AuAg4Al (space group Cmmm); HSE06 (remark: doubtful: it includes the strain energy of another functional's geometry); E<sub>f</sub>: -0.1 eV atom⁻¹
(100)-oriented C49 zirconium disilicide surface, 9.2 Å slab; optB86b-vdW; work function φ: 4.6 eV; vs experiment: ZrSi2 (Cmcm): work function = 3.9 eV (approximate mid-value of reported values)
Ba<sub>4</sub>B<sub>2</sub>N<sub>4</sub>O (space group Cmce, #64); HSE06; calculated largest energy gap near the Fermi level: 4.009 eV; calculated electronic gap between occupied and empty levels: 4.009 eV
TaSn<sub>2</sub>TiSe<sub>5</sub>S<sub>3</sub> (space group Pm, #6); SOGGA (remark: doubtful: it includes the strain energy of another functional's geometry); energy relative to the composition-weighted average of TiSn<sub>2</sub>TaS<sub>8</sub> and TiSn<sub>2</sub>TaSe<sub>8</sub> in their P2/m forms: -2.924 meV/atom
TiZr<sub>2</sub>Ba<sub>3</sub>O<sub>9</sub> (space group P-3m1, #164), neutral native barium interstitial (Ba<sub>i</sub>), pure-element reservoirs, 30-atom supercell; r2SCAN+D3(BJ); formation energy E<sub>f</sub>: 8.2 eV
NiCo<sub>2</sub>Hf<sub>3</sub>Si<sub>3</sub> (space group P3m1, #156); PBEsol; softest optical mode frequency at q = 0 (negative if unstable): 77.99 cm-1
Ru<sub>5</sub>Ti<sub>4</sub>Ge (space group P4/mmm, #123); r2SCAN; mean atomic volume: 14 Å³ per atom
W₃Mo₃RuIr (space group R3, rhombohedral); HSE06; density of states N(E) averaged over approximately E<sub>F</sub> ± 0.4 eV: 0.779 states/eV per atom
InGa2Al2P5 (space group Cm), (010) surface, 3.9 Å film; HSE06; VBM depth below vacuum: 6.2 eV
hcp cadmium (space group P6<sub>3</sub>/mmc, #194), neutral interstitial carbon atom (C<sub>i</sub>), 36 atoms/cell; r2SCAN; maximum change in position of a host atom: 0.219 Å
MoWSSe<sub>3</sub> (space group Pm, #6); r2SCAN+D3(BJ); mean atomic volume: 20 Å³ per atom
Pt<sub>6</sub>IrFe (space group I4/mmm, #139); r2SCAN; E<sub>f</sub>: -0.1 eV atom⁻¹
Cu<sub>2</sub>LaMgSi<sub>2</sub> (space group C2/m, #12), gold-for-copper substitution (Au<sub>Cu</sub>), 1 of 8 replaced; SOGGA11; density of states N(E) averaged over approximately E<sub>F</sub> ± 0.4 eV: 0.366 states/eV per atom
Pb6Se5S (space group P-62m); PBEsol; E<sub>f</sub>: -0.5 eV atom⁻¹
NaTlO2 (space group I41/amd), (101) surface, 12.8 Å film; r2SCAN; VBM depth below vacuum: 4.9 eV
Al<sub>4</sub>PtSi (space group P4/mmm, #123), neutral platinum on the aluminum site (Pt<sub>Al</sub>), pure-element reservoirs, 24-atom supercell; PBEsol; formation energy E<sub>f</sub>: -0.6 eV